Calculated properties

Compound, Space group, System, Method, Result
Zn₂SiGeSe₆, R3, +1.5% [0001] uniaxial strain, PET-OMat-S+D3(BJ) (machine-learned potential), volume 22 Å³/atom
NbCuIn₂, P4/mmm, -, r²SCAN+SOC, energy of formation 0.0 eV/atom
YCuMg₅, P4/mmm, -, DFT-r2SCAN, density of states within about 0.2 eV of the Fermi level 0.568 states/eV per atom
NbPt₆Sn, P4/mmm, -, DFT-PBEsol, lowest optical phonon at the zone centre (negative if imaginary) 60.13 cm⁻¹; resistivity from phonons at 300 K (in the basal plane) 74.86 μΩ cm; resistivity from phonons at 300 K (along c) 64.17 μΩ cm; electron-phonon coupling constant λ 0.528; electrons' mean free path at 300 K 3.128 nm
Ba3Hf2PbO9, P-3m1, -, DFT-r2SCAN, lowest optical phonon at the zone centre (negative if imaginary) 86.28 cm⁻¹; mean electronic relative permittivity 4.539; long-wavelength refractive index (mean over directions) 2.130; birefringence (extraordinary less ordinary index) -0.002
Sr4ZnIn, P4/mmm, -, DFT-HSE06, lowest optical phonon at the zone centre (negative if imaginary) 34.49 cm⁻¹
RbLiBr2, P4/nmm, -, DFT-HSE06, lattice constant a 5.081 Å; lattice constant c 9.761 Å; density 3.324 g/cm³; mean distance to the nearest neighbour 2.777 Å; mean distance from Li to its 5 nearest neighbours 2.637 Å
SnHgSeTe, P6₃mc, -, vdW-DF, energy of formation -0.2 eV/atom